{"formula": "Sb2Se3", "sg": "R-3c", "case": "electrons", "xc": "r²SCAN + spin-orbit coupling", "remark": "The undoped crystal's own electrons and holes change the coefficient by 10 μV/K or more up to 10¹⁹ per cm³ at 300 K, up to 10²⁰ at 600 K and up to 10²⁰ at 900 K, and the second set's often at heavier doping and lower temperature too. Those values hang on the gap, and on giving electrons and holes the same relaxation time. r2SCAN usually makes a gap too narrow. HSE06 gives these bands a gap of 0.30 eV", "peak relaxation-time-normalized power factor at 300 K [×10¹⁰ W/(m K² s)]": 27, "peak relaxation-time-normalized power factor at 600 K [×10¹⁰ W/(m K² s)]": 64, "peak relaxation-time-normalized power factor at 900 K [×10¹⁰ W/(m K² s)]": 84}
{"formula": "Y3MgRh3Zn2", "sg": "No. 38", "xc": "r2SCAN", "temperature coefficient of resistance (TCR) at 300 K [% per K]": 0.35, "electrical resistivity at 77 K [micro-ohm cm]": 6.9, "resistivity of a 8 nm nanowire along the most favorable of the three axes at 300 K [micro-ohm cm]": 44, "300 K current-weighted mean free path of conduction electrons [nm]": 5.8, "τ_Drude (300 K) [fs]": 10, "Wiedemann–Franz estimate of κ_e at T = 300 K [W/mK]": 21}
{"formula": "Mg2TiTa2N6", "sg": "No. 12", "case": "electron carriers", "xc": "HSE06 + spin-orbit coupling", "peak relaxation-time-normalized power factor at 300 K [×10¹⁰ W/(m K² s)]": 11, "peak relaxation-time-normalized power factor at 600 K [×10¹⁰ W/(m K² s)]": 34, "peak relaxation-time-normalized power factor at 900 K [×10¹⁰ W/(m K² s)]": 58}
{"formula": "Hg3S2F2", "sg": "No. 199", "xc": "r2SCAN", "wavenumber of the most intense Raman band [cm-1]": 312, "area percentage of the strongest Raman peak": 39, "Raman scattering efficiency of the most intense mode [×10⁻⁹ per cm per sr]": 1900, "total Raman scattering efficiency [×10⁻⁹ per cm per sr]": 4900, "Tr(ε_∞)/3": 5.25}
{"formula": "Hf2Nb2Zn", "sg": "No. 139", "xc": "r2SCAN", "plasma frequency along the a axis [eV]": 5.9, "ħω_p,c [eV]": 3.4}
{"formula": "Ge2OF5", "sg": "No. 12", "xc": "r2SCAN", "highest LO frequency of the IR-active modes [cm-1]": 744}
{"formula": "Sn5O2(PO4)2", "sg": "No. 2", "case": "electron carriers", "xc": "r²SCAN + spin-orbit coupling", "absolute Seebeck coefficient S(T = 600 K) at doping level N = 1e+18 cm⁻³ [uV/K]": -580, "absolute Seebeck coefficient S(T = 600 K) at doping level N = 1e+19 cm⁻³ [uV/K]": -383, "absolute Seebeck coefficient S(T = 600 K) at doping level N = 1e+20 cm⁻³ [uV/K]": -190, "absolute Seebeck coefficient S(T = 600 K) at doping level N = 1e+21 cm⁻³ [uV/K]": -59}
{"formula": "Sr5P8", "sg": "No. 12", "case": "T/K = 300", "xc": "r²SCAN+rVV10", "heat-carrier mean free path (median) [nm]": 25, "median phonon group velocity (heat-carrying modes) [km/s]": 2.5, "median lifetime of heat-carrying phonons [ps]": 9.7}